crystal, system, functional, remark, "integrated IR absorption intensity per cell, polarised along the surface normal [km/mol]"
OH-terminated α-cristobalite SiO₂(101) with 4.9 single Si-OH groups per nm², "band of the scissor of CH2 bonded to C and O (3 modes per cell) at the reacting site after the step O-H* + Hf(OEt)4 → O-Hf(OEt)3* + EtOH, simulation cell of 1.6 nm²", rev-vdW-DF2, not checked against measurements; the product may have lower forms, 2.1
otherwise hydrogen-covered silicon (110) face, "band of the Si-H stretch of SiH bonded to three Si (4 modes per cell) beside the reacting site before the step GaCl3(g) → GaCl2* + Cl* (at two bonded surface atoms (bare Si and bare Si)), simulation cell of 1.3 nm²", r²SCAN+rVV10, not checked against measurements, 38